Within rev-vdW-DF2, SiH$_3$N(CH$_3$)$_2$* on CsCl-structured RuSi(110), Ru/Si-terminated, precovered with 12.3 F nm⁻² (periodic surface cell of 0.97 square nanometres) (remark: the surface itself rearranges; the layer rearranges into a lower form than its reference; an adsorbed state may be short-lived; it may split as it lands; the layer has a lower arrangement that the search missed; may include a further rebuilding of the surface) is found to have a d$_{min}$(Si–Ru), adsorbate Si to surface Ru of 2.43 Å, a minimum Si-Si bond length between adsorbate and surface of 2.90 Å, a d$_{min}$(H–Ru), adsorbate H to surface Ru of 1.64 Å, a longest C-N bond length in the adsorbate of 1.46 Å, a N-Si bond length of the adsorbed species of 1.72 Å and a longest Si-H bond length in the adsorbate of 1.83 Å.